DFT results

Calculations on ZrPtGe (F-43m) with SCAN yield a calculated min. direct gap of 2.099 eV.
With GGA-PBEsol, we obtain for ordered Ga0.75Al0.25P (P-4m2) a calculated min. direct gap of 1.490 eV.
Calculations on antifluorite K2Se (Fm-3m) with HSE06@PBE yield a calculated min. direct gap of 3.153 eV.
With GLLB-SC, we obtain for Ga2AlAs3 (I-4m2) a calculated min. direct gap of 1.581 eV.